First-principles data

## pristine m-WO3(001), ordered monolayer of the carboxylic acid C7H5F9O2 (R-COOH → RCOO* + H*, R = 1H,1H,2H,2H-perfluorohexyl, H* on a surface anion), 3.69 molecules per nm², 2 per cell
optB88-vdW on rev-vdW-DF2 geometries results
remark: this kind of calculation missed its lab check; such changes were mostly too negative; protons moved, so the layer isn't quite the equation's product
change in work function on coating (the step in the vacuum level, with no band bending): -0.65 eV

## clean iridium (111) surface, ordered monolayer of the phosphonic acid C8H19O3P (R-PO(OH)2 → RPO3* + H2, R = octyl), 5.24 molecules per nm², 1 per cell
r²SCAN+rVV10 on rev-vdW-DF2 geometries results
remark: this kind of calculation missed its lab check; such changes were mostly too negative
change in work function on coating: -1.94 eV

## bare anatase TiO2(101), ordered monolayer of the carboxylic acid C9H18O2 (R-COOH → RCOO* + H*, R = octyl, H* on a surface anion), 5.17 molecules per nm², 2 per cell
BEEF-vdW on rev-vdW-DF2 geometries results
remark: this kind of calculation missed its lab check; such changes were mostly too negative
change in work function on coating (the step in the vacuum level, with no band bending): -0.74 eV

## clean cobalt (0001) surface, ordered monolayer of the sulfonic acid C10H5F17O3S (R-SO3H → RSO3* + ½ H2, R = 1H,1H,2H,2H-perfluorodecyl), 3.17 molecules per nm², 1 per cell
r²SCAN+rVV10 on rev-vdW-DF2 geometries results
remark: this kind of calculation missed its lab check; such changes were mostly too negative
change in work function on coating: -0.59 eV

## clean aluminum (111) surface, ordered monolayer of C6H6O (R-OH → RO* + ½ H2, R = phenyl), 4.84 molecules per nm², 2 per cell
BEEF-vdW on rev-vdW-DF2 geometries results
remark: this kind of calculation missed its lab check; such changes were mostly too negative; a thicker slab binds a little more weakly
change in work function on coating: -0.17 eV

## clean silver (111) surface, ordered monolayer of the carboxylic acid C7H6O2 (R-COOH → RCOO* + ½ H2, R = phenyl), 3.47 molecules per nm², 1 per cell
r²SCAN+rVV10 on rev-vdW-DF2 geometries results
remark: this kind of calculation missed its lab check; such changes were mostly too negative
change in work function on coating: -0.56 eV

## pristine AlN(10-10), ordered monolayer of the carboxylic acid C12H24O2 (R-COOH → RCOO* + H*, R = undecyl, H* on a surface anion), 2.59 molecules per nm², 2 per cell
BEEF-vdW on rev-vdW-DF2 geometries results
remark: this kind of calculation missed its lab check; such changes were mostly too negative
change in work function on coating (the step in the vacuum level, with no band bending): -1.37 eV

## pristine RuAl(110), ordered monolayer of the carboxylic acid C13H10O2 (R-COOH → RCOO* + ½ H2, R = biphenyl-4-yl), 3.99 molecules per nm², 2 per cell
r²SCAN+rVV10 on rev-vdW-DF2 geometries results
remark: this kind of calculation missed its lab check; r2SCAN+rVV10's magnetism here may be an artefact; such changes were mostly too negative
change in work function on coating: -1.39 eV

## bare Ta(110), ordered monolayer of the sulfonic acid C6H6O3S (R-SO3H → RSO3* + ½ H2, R = phenyl), 3.72 molecules per nm², 2 per cell
optB88-vdW on rev-vdW-DF2 geometries results
remark: this kind of calculation missed its lab check; such changes were mostly too negative; noisy by about 0.05 eV; a ring has leant over, and binds through its carbons
change in work function on coating: -0.03 eV

## clean platinum (111) surface, ordered monolayer of the alkyne C20H38 (R-C≡CH → RCC* + ½ H2, R = octadecyl), 3.75 molecules per nm², 1 per cell
r²SCAN+rVV10 on rev-vdW-DF2 geometries results
remark: this kind of calculation missed its lab check; such changes were mostly too negative
change in work function on coating: -2.36 eV

## clean gold (111) surface, ordered monolayer of the phosphonic acid C11H25O4P (R-PO(OH)2 → RPO3H* + ½ H2, R = 11-hydroxyundecyl), 3.43 molecules per nm², 1 per cell
rev-vdW-DF2 results
remark: this kind of calculation missed its lab check; such changes were mostly too negative; without the herringbone reconstruction
change in work function on coating: 0.09 eV

## clean nickel (111) surface, ordered monolayer of the amine C10H6F17N (R-NH2 → RNH2*, R = 1H,1H,2H,2H-perfluorodecyl), 2.4 molecules per nm², 1 per cell
rev-vdW-DF2 results
remark: this kind of calculation missed its lab check; such changes were mostly too negative
change in work function on coating: -1.15 eV

## pristine GaN(10-10), ordered monolayer of the thiol C11H24OS (R-SH → RS* + H*, R = 11-hydroxyundecyl, H* on a surface anion), 4.06 molecules per nm², 2 per cell
optB88-vdW on rev-vdW-DF2 geometries results
remark: this kind of calculation missed its lab check; such changes were mostly too negative
change in work function on coating (the step in the vacuum level, with no band bending): -0.98 eV

## pristine (0001) face of the α polymorph of Al2O3, ordered monolayer of the carboxylic acid C7HF5O2 (R-COOH → RCOO* + H*, R = pentafluorophenyl, H* on a surface anion), 3.41 molecules per nm², 2 per cell
BEEF-vdW on rev-vdW-DF2 geometries results
remark: this kind of calculation missed its lab check; such changes were mostly too negative
change in work function on coating (the step in the vacuum level, with no band bending): 0.16 eV